triclinic MnGa$_3$O$_6$ [P1, no. 1] by r²SCAN+U → atomic volume 9.8 Å³/atom
monoclinic ordered Hf$_{0.5}$Zr$_{0.5}$SeS$_2$ [Pm, no. 6] by r²SCAN+rVV10 → atomic volume 21.6 Å³/atom
monoclinic silicon telluride [C2/m, no. 12] by HSE06 → atomic volume 39.2 Å³/atom
orthorhombic copper titanate [Ibca, no. 73] by r²SCAN+U → atomic volume 10.5 Å³/atom
monoclinic LiGaWMo$_2$O$_8$ [Cm, no. 8] by HSE06 → atomic volume 10.2 Å³/atom
RbHf2Zr4As3Te6 [C2/m] by r2SCAN → atomic volume 31.3 Å³/atom
tetragonal CuBS$_2$ [I-42d, no. 122] by r2SCAN → atomic volume 14.1 Å³/atom
tetragonal Ni$_7$Pd [P4/mmm, no. 123] by r2SCAN → atomic volume 11.1 Å³/atom
SrZnOTe [R3m] by r2SCAN → atomic volume 23.4 Å³/atom
Cs2HfWB2O9 [C2221] by r2SCAN → atomic volume 18.5 Å³/atom
monoclinic gallium vanadate [C2/m, no. 12] by r²SCANh → atomic volume 11.2 Å³/atom
monoclinic V$_2$P$_2$O$_7$ [C2/c, no. 15] by r²SCAN+U → atomic volume 11.2 Å³/atom